First-principles data

Compound, Symmetry, Method, Result
K2ZnMnCl6, R-3, r2SCAN+U, formation energy -1.79 eV/atom
La3CuO2S3, "Pnma, no. 62", HSE, calculated least direct gap 1.83 eV; calculated band gap with spin-orbit coupling 1.83 eV
praseodymium arsenide, "P4/mmm, no. 123", r2SCAN+rVV10, interband ε2 (0.5 eV) 38; interband ε2 (0.75 eV) 24; interband ε2 (1 eV) 20; interband ε2 (1.25 eV) 22; interband ε2 (1.5 eV) 14; interband ε2 (2 eV) 14
La6NiAs2, "P-62m, no. 189", r2SCAN+rVV10, states at the Fermi level 0.95 per eV per atom
Sc6GaAs2, "P-62m, no. 189", r²SCAN, permittivity at 633 nm (ε1) 6.9; permittivity at 633 nm (ε2) 20
BaIr2Zn2B, "P4/mmm, no. 123", r²SCAN, interband ε2 (0.5 eV) 1.9; interband ε2 (0.75 eV) 4.7; interband ε2 (1 eV) 5.2; interband ε2 (1.25 eV) 10; interband ε2 (1.5 eV) 19; interband ε2 (2 eV) 13
LaNiPdAs2, "P4/nmm, no. 129", r²SCAN, formation energy -1.01 eV/atom
Y3Rh2Sn4, "C2/m, no. 12", r²SCAN, plasma frequency 2.73 eV; rms Fermi velocity 3.58 ×10⁵ m/s; resistivity times mean free path 26.1 ×10⁻¹⁶ Ω m²; lowest plasma frequency 2.02 eV; highest plasma frequency 3.07 eV; resistivity times mean free path along best axis 21.1 ×10⁻¹⁶ Ω m²
PbPdO2, Imma, HSE, calculated least direct gap 1.58 eV; calculated band gap with spin-orbit coupling 0.94 eV; calculated least direct gap with spin-orbit coupling 1.47 eV
Np2Au3Al4Si2, Cmmm, r²SCAN, plasma frequency 3.98 eV; rms Fermi velocity 5.75 ×10⁵ m/s; resistivity times mean free path 19.1 ×10⁻¹⁶ Ω m²; lowest plasma frequency 2.82 eV; highest plasma frequency 4.75 eV; resistivity times mean free path along best axis 14.0 ×10⁻¹⁶ Ω m²
TlNpSnCl6, P-31c, r2SCAN+U, "electrons per atom (filled shells, Tl 6s) 2.0; band centre from the valence band top (filled shells, Tl 6s) -4.21 eV; electrons per atom (filled shells, Tl 6p) 0.6; electrons per atom (filled shells, Np 6d) 1.6; electrons per atom (filled shells, Np 5f) 4.2; band centre from the valence band top (filled shells, Np 5f) -0.31 eV"
C9H13NO5, P-1, r2SCAN + spin-orbit coupling, valence spin splitting 0.00 meV; valence spin splitting coefficient α 0.00 eV Å; conduction spin splitting 0.00 meV; conduction spin splitting coefficient α 0.00 eV Å
Pt3Ag4, "C2/m, no. 12", r²SCAN, "electrons per atom (filled shells, Pt 5d) 9.1; band centre from the Fermi level (filled shells, Pt 5d) -2.75 eV; electrons per atom (filled shells, Ag 4d) 9.8; band centre from the Fermi level (filled shells, Ag 4d) -4.52 eV"
Ag2SnTeS2, "Cmc21, no. 36", r2SCAN+rVV10, electron density of states mass 0.10 m_e; effective density of conduction states at 300 K 8.2e+17 per cm³; distance to the next conduction band 0.66 eV; hole mass 0.76 m_e; hole density of states mass 1.3 m_e; effective density of valence states at 300 K 3.7e+19 per cm³
Fr4Np3Si4O17, C2/m, r2SCAN+U, net spin moment (with spin-orbit coupling) 2.80 μB per formula unit
Li2Tl2PaSe4, "C2/m, no. 12", r2SCAN+rVV10, electron mass (along b) 3.5 m_e; electron mass (at 17° from [101]) 5.7 m_e; electron mass (at 22° from [10−1]) 9.3 m_e
clinopyroxene CaZnGe2O6, C2/c, HSE, calculated least direct gap 4.65 eV; calculated band gap with spin-orbit coupling 4.50 eV
CaFeTaO5, "C2/c, no. 15", r2SCAN+U, nearest neighbours (Fe–O) 1.85 Å; nearest neighbours (Ta–O) 1.97 Å; nearest neighbours (Ca–O) 2.36 Å
Nb5Ir, "Cmmm, no. 65", r²SCAN, mean Bader charge (Nb) 0.35 e; mean Bader charge (Ir) -1.77 e
ScCoB4, "Pbam, no. 55", r²SCAN, states at the Fermi level per eV per atom of its element (Sc 3d) 0.37; states at the Fermi level per eV per atom of its element (Co 3d) 0.88; states at the Fermi level per eV per atom of its element (B 2p) 0.14
Tb2Ti2O5S2, "I4/mmm, no. 139", r²SCAN, mean electron effective mass 0.92 m_e
BaPtAs, "I41md, no. 109", r2SCAN+rVV10, nearest neighbours (Pt–As) 2.51 Å; nearest neighbours (Ba–Pt) 3.34 Å
MnCo3, "P4/mmm, no. 123", r²SCAN, colour CIELAB (L*) 81; colour CIELAB (a*) -3; colour CIELAB (b*) 3; colour CIELAB (C*) 4
BaTaRuAs2, "I-4m2, no. 119", r²SCAN, field gradient Vzz (Ba) -9.05 ×10²¹ V/m²; field gradient's asymmetry (Ba) 0.00; quadrupole coupling size (Ba) 51.7 MHz; highest NQR line (Ba) 25.8 MHz; field gradient Vzz (Ta) 20.7 ×10²¹ V/m²; field gradient's asymmetry (Ta) 0.00
ZnCoF4, "C2/c, no. 15", r2SCAN+U shifted to the HSE06 gap, refractive index at 589 nm (along b) 1.58; refractive index at 589 nm (along c) 1.59; refractive index at 589 nm (perpendicular to the bc plane) 1.59
K2PbP2O7, "P-1, no. 2", r2SCAN shifted to the HSE06 gap, refractive index at 589 nm (at 9° from c) 1.71; refractive index at 589 nm (at 19° from a) 1.73; refractive index at 589 nm (at 36° from b) 1.74
Ra4PbF10, "R-3m, no. 166", r2SCAN shifted to the HSE06 gap, refractive index at long wavelengths 1.59; electronic permittivity 2.51; refractive index at 589 nm 1.60; birefringence at long wavelengths 0.002; birefringence at 589 nm 0.003; Abbe number 62
C7H5NO5Sr, P-1, r2SCAN+rVV10, hole mass (at 4° from [1−11]) 5.3 m_e; hole mass (at 27° from the normal to the ac plane) 8.2 m_e; hole mass (at 25° from [10−1]) 20 m_e
Sc3Rh3GeAs2, "P-62m, no. 189", r²SCAN, bulk modulus 158 GPa
C12H20O2, "P21, no. 4", r2SCAN+rVV10, electron mass (at 3° from the normal to the bc plane) 4.5 m_e; electron mass (along b) 4.7 m_e; electron mass (at 3° from c) 9.8 m_e
Sc4ZnC2Bi, "P-6m2, no. 187", r²SCAN, shear modulus 49.6 GPa; Young's modulus 126 GPa; Poisson ratio 0.27; density 5.54 g/cm³; hydrostatic bulk modulus 87.9 GPa; universal anisotropy index 0.27
Y3Pt2Sn3, P-62m, r²SCAN, nearest neighbours (Pt–Sn) 2.91 Å; nearest neighbours (Y–Pt) 2.98 Å